DFT results

formula & system & theory & remark & forward activation barrier from the adsorbed reactant [eV] \\
\hline
(CH3)3CN(ads) → CH3C(CH2)(CH3)N(ads) + H(ads) on Si-terminated Mo5Si3(110) & - & optB88-vdW//rev-vdW-DF2 & the same calculation in rev-vdW-DF2 missed its lab check; the barrier may be too low, as DFT didn't follow the whole path & 1.66 \\
surface step SiFN(CH3)2(ads) → N(CH3)2(ads) + SiF(ads) on CsCl-structured RuSi(110) with mixed Ru/Si termination & - & rev-vdW-DF2 & this method missed its lab check & 1.07 \\
adsorbed acetylacetonate decomposing to CH3C(O)CHC(CH2)O* + H* on an Al/Ir-terminated IrAl(110) slab & acac: acetylacetonate & r2SCAN+rVV10//rev-vdW-DF2 & the same calculation in rev-vdW-DF2 missed its lab check & 0.56 \\
MoO(NH)(OH)Cl* dissociation to Mo(NH)(OH)Cl* and O* on the Mo/N termination of β-Mo2N(001) & - & r2SCAN+rVV10//rev-vdW-DF2 & the same calculation in rev-vdW-DF2 missed its lab check; the program warned about an electronic state & 1.69 \\